Crystal  Symmetry  System  Functional  Remark  Result
NiCo4Ir  P3m1, #156  -  LDA  -  density of states within about 0.2 eV of the Fermi level 1.212 states/eV per atom; spin polarisation near the Fermi level -18.23 %; largest spin moment on one atom 1.598 μB
ZnCuSi2O6  P3m1, #156  -  PBEsol+SOC  -  density of states within about 0.2 eV of the Fermi level 0.169 states/eV per atom; largest spin moment on one atom 0.617 μB; largest orbital moment on one atom, in size 0.079 μB
Ga2Pd5Mg  I4/mmm, #139  -  HISS  -  density of states within about 0.2 eV of the Fermi level 0.275 states/eV per atom
Al2Pt2Lu  P4/nmm, #129  under uniaxial strain of +2% in the [110] direction, other dimensions fixed  r2SCAN  -  density of states within about 0.2 eV of the Fermi level 0.457 states/eV per atom; energy relative to the unstrained cell 4.417 meV/atom; uniaxial stress, positive in tension 3.784 GPa
Nb3Mo5  P4/mmm  -  WC  -  density of states within about 0.2 eV of the Fermi level 0.503 states/eV per atom
MgSc2Ir  P4/mmm  +1% biaxial strain in the (110) plane, other dimensions held  vdW-DF-C09  -  density of states within about 0.2 eV of the Fermi level 0.621 states/eV per atom; mean Fermi velocity 3.871 10⁵ m/s; energy relative to the unstrained cell 2.252 meV/atom; mean in-plane stress, positive in tension 1.631 GPa
VHfSb  I4/mmm, #139  +1% biaxial strain parallel to (110)  vdW-DF-cx  -  density of states within about 0.2 eV of the Fermi level 0.584 states/eV per atom
RuPu  Pm-3m, #221  +0.8% strain applied along the [110] axis  LDA  doubtful  density of states within about 0.2 eV of the Fermi level 2.571 states/eV per atom; mean Fermi velocity 1.593 10⁵ m/s; spin polarisation near the Fermi level 79.74 %; largest spin moment on one atom 4.411 μB
Co4Ni2MoNb  Cmmm, #65  -  r2SCAN  -  density of states within about 0.2 eV of the Fermi level 0.668 states/eV per atom; spin polarisation near the Fermi level -41.28 %; largest spin moment on one atom 0.379 μB
RuV2  P-3m1, #164  -  vdW-DF  -  density of states within about 0.2 eV of the Fermi level 0.600 states/eV per atom
Ga4AuAgPt2  Pm, #6  +2% biaxial (010) strain at constant perpendicular cell length  r2SCAN  -  density of states within about 0.2 eV of the Fermi level 0.258 states/eV per atom; mean in-plane stress, positive in tension 4.976 GPa
Ga3Ag4ZnSr2  P-4m2, #115  at the lattice parameters of Sr2MgAg4Ga3  PBEsol  -  density of states within about 0.2 eV of the Fermi level 0.528 states/eV per atom